Calculated properties

orthorhombic PbGeH8 (Amm2) was studied in DFT (LDA), where its density of states within about 0.2 eV of the Fermi level equals 0.157 states/eV per atom.
Within r²SCAN+rVV10, monoclinic TiPt2IrSi4 (Pm) (remark: doubtful) is found to have a density of states within about 0.2 eV of the Fermi level of 0.272 states/eV per atom.